Calculated properties

When the (110) surface of RbNaClI (P4mm) (12.9 Å film) is calculated with SCAN, the ionization potential is 6.0 eV.